First-principles data

Crystal	Space group	Functional	Longitudinal sound speed of a polycrystal [km/s]	Shear sound speed of a polycrystal [km/s]	Debye temperature from the elastic constants [K]
Sc5N7	P4/mmm	r²SCAN+rVV10, from the elastic constants	7.49	3.89	467
intermetallic Pd₁₅CuBeBi₇	P1	r²SCAN, from the elastic constants	3.43	1.33	170
silver mercury tin telluride (Ag₂HgSnTe₄)	P-42m	r²SCAN+rVV10, from the elastic constants	3.02	1.34	139
K2HfO3	Immm	r²SCAN+rVV10, from the elastic constants	4.73	2.35	258